Simulation summary

harmonic transition-state theory on RPBE//rev-vdW-DF2 run on the reaction Hf(MeCp)2(NH)* + H* → Hf(MeCp)(NH)* + MeCpH* on Hf/N-terminated HfN(100), MeCpH: 1-methylcyclopentadiene (remark: the barrier may be far too high, as the path may not begin at the reactant's lowest pose; only an estimate, as no saddle converged) finished: 300 °C reverse rate constant per site at unit coverages, log10(k/s⁻¹) = 2.0
r2SCAN+rVV10 run on Ge(111) with a single hydrogen atom chemisorbed on each first-layer germanium atom, etch step (*Ge)SiI3 → *GeI + SiI2(g) (SiI2 leaving), 1.25 nm² cell (remark: not checked against measurements) finished: energy change to the adsorbed products prior to desorption = 1.08 eV
HSE06 on r2SCAN geometries run on low-density amorphous structure of InGaZnO4 at 5.53 grams per cubic centimetre, H atom (of a hydroxyl; nearest O at 0.973 and 2.20 Å; its O has Zn at 1.96 Å (which has 5 O), Ga at 2.10 Å (5 O), Zn at 2.40 Å (5 O)) at interstitial H (charge +1; as a hydroxyl; nearest metals Zn at 2.4 Å, Ga at 2.7 Å, Zn at 2.8 Å, Ga at 2.8 Å and Zn at 2.9 Å) (remark: such values missed their lab check, which had only other elements; a learned potential made the glass) finished: ²H quadrupole coupling constant C_Q = 0.277 MHz, EFG asymmetry parameter η = 0.06
DFT-HSE06 run on Al_Si defect near the polar-face SiO2/4H-SiC interface, 1.4 Å into the 4H-SiC from interface 2, the C face, (000-1), of 4H-SiC against SiO2, at a site bonded to 4 C, Fermi level at the VBM of 4H-SiC, against fcc Al and Si (remark: one site in one model; a hybrid's energy for a metal is a doubtful reference; not checked against measurements) finished: E_f (q = 0) = 1.77 eV, E_f (q = -1) = 2.67 eV